First-principles data

Within PBEsol ΔSCF on r²SCAN+rVV10 geometries, a Ti atom (in C12H30N3Ti; bonded to 3 N, and to O of the surface) of the adsorbed product of the step O-H* + Ti(NEt2)4 → O-Ti(NEt2)3* + HNEt2 on surface-hydroxylated anatase TiO₂(001) (4.7 OH_t/nm²) (areal coverage of 0.78 per square nanometer) (remark: its lab check passed, but had no case like this; the real surface's full reconstruction is left out; its calibration, in a metal, may not carry over; the product may have lower forms; less sure for a transition metal in a compound) is found to have a BE(Ti 2p3/2) relative to E_vac of the surface prior to adsorption (single-line experimental calibration) of 460.49 eV. A surface Ti atom (bonded to 5 N, and to Cl of the adsorbate; level with the adsorbate-free surface's top heavy atom; one of 4 alike) beside the adsorbed product of the step TaCl5 → TaCl4* + Cl* on clean (100) surface of TiN (areal coverage of 0.86 per square nanometer) was studied in r²SCAN ΔSCF on r²SCAN+rVV10 geometries (remark: its lab check passed, but had no case like this; its calibration, in a metal, may not carry over; the product may have lower forms), where its binding energy of the Ti 2p3/2 photoemission line (zero at the Fermi level, calibrated using one measured line) equals 454.81 eV.